Calculated properties

At the vdW-DF2 level, tBuOH adsorbed on bare W(110) (coverage 0.88 per nm², intact) (remark: the same calculation in r2SCAN+rVV10 missed its lab check) shows an adsorption energy (negative if bound) of -0.76 eV.
At the ωB97M-V//r2SCAN+rVV10 level, MeSH adsorbed on dried amorphous SiO2, with strained, exposed Si and 1.4 free OH per nm² (coverage 0.69 per nm², intact) (remark: the same calculation in r2SCAN+rVV10 missed its lab check; one small patch, and a learned potential made the glass; the surface is metastable, as it has a lower form) shows an adsorption energy (negative if bound) of -0.91 eV.
At the optB88-vdW//rev-vdW-DF2 level, MoF4 adsorbed on Mo(110) precovered with 8.0 O per nm² (1.12 nm² cell) (remark: the same calculation in rev-vdW-DF2 missed its lab check on clean surfaces; the layer rearranges into a higher form than its reference, and a lower one may exist) shows an adsorption energy (negative if bound) of -3.17 eV and a change in adsorption energy from the clean surface (positive if weaker) of 1.17 eV.
According to ωB97M-V//r2SCAN+rVV10, SiH3Cl adsorbed on Si(100)-(2×1), with one OH and one H on each dimer, and every OH on the same side of the row (coverage 0.85 per nm², intact) (remark: not checked against measurements) has an adsorption energy (negative if bound) of -0.46 eV.
At the RPBE//rev-vdW-DF2 level, WCl5 adsorbed on Si-terminated tetragonal WSi2(112) (remark: the same calculation in rev-vdW-DF2 missed its lab check) shows an adsorption energy (negative if bound) of -1.32 eV and a formation energy (against W(s), HCl(g) and H2(g)) of -1.85 eV.
At the RPBE//rev-vdW-DF2 level, CuI on Cu(111) (remark: the same calculation in rev-vdW-DF2 missed its lab check) shows an adsorption energy (negative if bound) of -1.72 eV and a formation energy (against Cu(s), HI(g) and H2(g)) of -0.54 eV.
According to vdW-DF2, SiMeCl3 adsorbed on bare Ir(111) (coverage 0.98 per nm², intact) (remark: the same calculation in r2SCAN+rVV10 missed its lab check; at best metastable, as a reacted form is lower in r2SCAN+rVV10) has an adsorption energy (negative if bound) of -0.44 eV.
At the HSE06-D3//r2SCAN+rVV10 level, BuOH adsorbed on amorphous HfO2 with 6.7 OH per nm² (coverage 0.84 per nm², intact) (remark: not checked against measurements; one small patch, and a learned potential made the glass) shows an adsorption energy (negative if bound) of -1.43 eV.
At the r2SCAN+rVV10 level, ZnMe2 adsorbed on bare Ru(0001) (coverage 0.99 per nm², intact) (remark: this method missed its lab check; at best metastable, as a reacted form is lower in r2SCAN+rVV10) shows an adsorption energy (negative if bound) of -1.48 eV.
According to HSE06-D3//r2SCAN+rVV10, HCl on the rutile SnO₂(110) facet, hydroxylated with 4.7 terminal and 4.7 bridging OH per nm² (coverage 0.78 per nm², intact) (remark: not checked against measurements; depends on the slab's thickness; at best metastable, as a reacted form is lower in r2SCAN+rVV10) has an adsorption energy (negative if bound) of -0.55 eV.
According to optB88-vdW//rev-vdW-DF2, Ti(C₆H₆)₂ adsorbed on an aluminum-terminated γ-TiAl(110) slab (remark: the same calculation in rev-vdW-DF2 missed its lab check) has an adsorption energy (negative if bound) of -0.83 eV and a formation energy (against Ti(s), CH4(g) and H2(g)) of 11.69 eV.
At the HSE06-D3//r2SCAN+rVV10 level, N₂H₄ on an isolated monolayer of WSe₂ (coverage 0.66 per nm², intact) (remark: not checked against measurements) shows an adsorption energy (negative if bound) of -0.33 eV.
According to ωB97M-V//r2SCAN+rVV10, SiH₄ adsorbate on hydroxylated monoclinic ZrO₂(-111) with surface densities of 2.3 nm⁻² terminal OH, 2.3 nm⁻² bridging OH and 2.3 nm⁻² H₂O (coverage 0.75 per nm², intact) (remark: not checked against measurements) has an adsorption energy (negative if bound) of -0.42 eV.
At the RPBE-D3//r2SCAN+rVV10 level, a substrate-free MoS₂ monolayer with sulfur vacancies on 1/16 of its top-face S sites and adsorbed HCl (coverage 0.72 per nm², intact) (remark: not checked against measurements) shows an adsorption energy (negative if bound) of -0.30 eV.
At the vdW-DF2 level, iPrOH adsorbed on TiN(111), with a full layer of O in the places of the next N, and H on one O in three (coverage 1.08 per nm², intact) (remark: not checked against measurements; an idealized termination) shows an adsorption energy (negative if bound) of -0.69 eV.
According to ωB97M-V//r2SCAN+rVV10, atomic O adsorbed on fluorinated bixbyite Y2O3(111), with 3.1 bridging F per nm² (coverage 0.52 per nm²) (remark: not checked against measurements) has an adsorption energy (negative if bound) of -2.86 eV and an adsorption energy (against half a free O2 molecule) of -0.19 eV.